Simulation summary

crystal, space group, case, expt., functional, remark, enthalpy of formation [eV atom⁻¹]
MoVS3Se, Pm, -, -, rVV10, -, -0.8
Au2Ge, No. 225, -, -, AM05, -, 0.1
VCsAs2S7, No. 5, -, -, HSE06 hybrid DFT, doubtful: it includes the strain energy of another functional's geometry, -0.6
ordered Mg1.5Cd0.5Hf2Co3, No. 6, -, -, vdW-DF2, -, -0.2
CoPtPd6Si8, Pm, -, -, DFT-LDA, doubtful: it includes the strain energy of another functional's geometry, -0.6
Bi2SnHg, No. 131, -, -, r2SCAN+SOC, doubtful: it includes the strain energy of another functional's geometry, 0.2
Nb4TiC4, I4/m, -, -, r2SCAN-L, doubtful: it includes the strain energy of another functional's geometry, -0.7
YMnTiSn2, I-4m2, -, -, MACE-MPA-0 (machine-learned potential), -, -0.3
YCo2Mg3, P6/mmm, -, -, r2SCAN+rVV10, doubtful: it includes the strain energy of another functional's geometry, 0.2
Al5IrTa2, No. 12, -, -, HSE06 hybrid DFT, -, -0.3
ZnHg2Sb2, No. 156, -, -, PET-MAD-S 1.6 (machine-learned potential), -, 0.1
PbSn3, No. 122, -, -, HSE06 hybrid DFT, -, 0.1
KAlTe2, I4/mcm, -, -, SevenNet-l3i5+D3(BJ) (machine-learned potential), -, -0.8
Sn2CuTe3, No. 71, -, -, DFT (PBEsol), -, -0.1
Pd2PtSe6, No. 12, -, -, rev-vdW-DF2, doubtful: it includes the strain energy of another functional's geometry, -0.3
BiY, No. 221, -, "BiY (NaCl type, Fm-3m): formation enthalpy = -44 kcal/mol", MACE-MPA-0 (machine-learned potential), -, -0.6
SnMn2YSi, No. 107, -, -, MACE-MPA-0 (machine-learned potential), not the ground state, -0.4
La5Ag4Cd, P4/mmm, -, -, PET-OMAD-S (machine-learned potential), -, -0.3
ordered CuSn0.5Si0.5P2, No. 39, -, -, N12, doubtful: it includes the strain energy of another functional's geometry, 0.0
AgPt4Y, No. 216, -, -, PET-OMat-S (machine-learned potential), -, -0.7
Ga4P3Bi, I-42m, -, -, PET-OMAD-S (machine-learned potential), -, -0.2
NiV2HfSi4, No. 6, -, -, LAK, doubtful: it includes the strain energy of another functional's geometry, -0.3
Zr6GeSb2, No. 189, "P-62m site ordering, fraction of unlike pairs = 42%", -, r2SCAN-L, doubtful: it includes the strain energy of another functional's geometry, -0.6
GaBaGeF, No. 129, -, -, DFT (PBEsol), -, -1.7